Calculated properties

Q: What does DFT-PBEsol give for NiAu2 [Cmmm] (Amm2 order) (remark: doubtful: it relaxed to a cell whose proportions differ from the given one's by over 8%)?
A: The energy of formation is 0.1 eV/atom.

Task: estimate the DFT-PBEsol result for tetragonal Ag9Pd [P4/m].
Answer: volume 16 Å³/atom

Task: estimate the MACE-MPA-0 (machine-learned potential) result for rhombohedral Sr3BiO6 [R-3].
Answer: energy of formation -2.2 eV/atom

Task: estimate the DFT-HSE06 result for Pb4CdSe2Te3 [I4mm].
Answer: computed band gap 0.6 eV